Computed values

Q: What does r2SCAN meta-GGA give for interstitial Ca in HfZr2N4 (Cmcm)?
A: The volume that one added Ca atom takes up is 23.3 Å³ and the change of the cell's net moment with one Ca atom added is 0.00 μB.

Task: estimate the r2SCAN meta-GGA result for tetragonal GaNi5Fe2 (P4/mmm).
Answer: volume 11.2 Å³/atom

Q: What does r2SCAN meta-GGA give for rhombohedral RuCa4O6 (R-3c)?
A: The bulk modulus is 119 GPa.

Task: estimate the r²SCAN, from the Fermi surface result for tetragonal AlCuPt2 (P4/mmm).
Answer: mean plasma frequency 4.31 eV

Task: estimate the DD-r²SCANH with spin-orbit coupling result for monoclinic Ag2TeO4 (C2/c).
Answer: calculated band gap 1.68 eV

Task: estimate the DFT (PBEsol) result for hexagonal Sc10As3Te3 (P-62m).
Answer: density 5.41 g/cm³, energy above competing phases 47 meV/atom and states at Fermi level 0.67 per eV per atom

Q: What does r2SCAN meta-GGA give for a (0001)-oriented surface of trigonal Ir2V (P-3m1)?
A: The surface energy is 1.87 J/m2.

Q: What does r2SCAN meta-GGA give for orthorhombic CdIr2Sm2 (Immm)?
A: The density is 11.96 g/cm³, the energy above competing phases is -25 meV/atom and the states at Fermi level is 0.57 per eV per atom.

Q: What does r²SCAN+rVV10 give for Hg2Cd2ZnTe5 (C2)?
A: The volume is 33.2 Å³/atom.

Q: What does r2SCAN meta-GGA give for a (11-2)-oriented surface of monoclinic NbNd2KO6 (P2_1/c)?
A: The surface energy is 0.89 J/m2.

Task: estimate the r²SCAN+rVV10 result for the (001) surface of KAg2Te2 (I4/mmm).
Answer: work function 2.73 eV

Q: What does r²SCAN+rVV10 give for monoclinic AgPrAsP (P2_1/m) (remark: 4f moments left out)?
A: The net magnetic moment is 0.00 μB/atom.

Task: estimate the r2SCAN meta-GGA result for monoclinic Ga3Fe3Mn2 (Cm).
Answer: density 7.69 g/cm³, energy above competing phases 72 meV/atom, cohesive energy 3.73 eV/atom and states at Fermi level 0.52 per eV per atom

Task: estimate the r2SCAN meta-GGA result for the (015) surface of Ba3Pt4Bi4 (Immm).
Answer: work function 3.52 eV

Task: estimate the r²SCAN+rVV10 result for monoclinic ReCo2Te4 (C2/m).
Answer: density 8.39 g/cm³, energy above competing phases 248 meV/atom, cohesive energy 3.92 eV/atom and states at Fermi level 0.43 per eV per atom

Task: estimate the r2SCAN meta-GGA result for triclinic NbIr2Ti6Sr7O24 (P1).
Answer: bulk modulus 164 GPa

Q: What does r2SCAN meta-GGA give for an As interstitial defect (As(i)) in monoclinic Ca4Ni3C3N2 (C2/m)?
A: The binding energy of one added As atom is -0.86 eV, the volume that one added As atom takes up is 16.2 Å³ and the change of the cell's net moment with one As atom added is 0.00 μB.

Q: What does r2SCAN meta-GGA give for ZrSi2-type HfSi2?
A: The formation energy is -0.56 eV/atom.

Task: estimate the the study of adsorption in HSE06+D4 (starting from r²SCAN's structures) result for a (11-22)-oriented surface of hexagonal Nb5Ge3C (P6_3/mcm).
Answer: adsorption energy of H by HSE06+D4 -1.09 eV, adsorption energy of N by HSE06+D4 -1.78 eV and adsorption energy of H less that of N by HSE06+D4 0.69 eV

Task: estimate the r²SCAN+rVV10 result for orthorhombic Ga3Cu2Zr2 (Cmcm).
Answer: volume 16.2 Å³/atom

Q: What does r²SCAN+rVV10 give for orthorhombic OsWSc (Cmcm)?
A: The mean surface energy of the equilibrium shape is 2.905 J/m², the share of the equilibrium shape on its main form of face is 20 %, the flatness of the equilibrium shape is 1.02, the elongation of the equilibrium shape is 1, the sphericity of the equilibrium shape is 0.97 and the formation energy of a 5 nm particle is 0.124 eV per atom.

Task: estimate the HSE06 hybrid DFT result for Sb2S (P21/m).
Answer: calculated band gap 0.00 eV

Task: estimate the r²SCAN+rVV10 result for the (001) surface of CuAuGa2Te2Se2 (C2).
Answer: surface energy 0.64 J/m2

Task: estimate the r2SCAN meta-GGA result for a (112)-oriented surface of monoclinic Be2Nb3B4 (C2/m).
Answer: work function 4.48 eV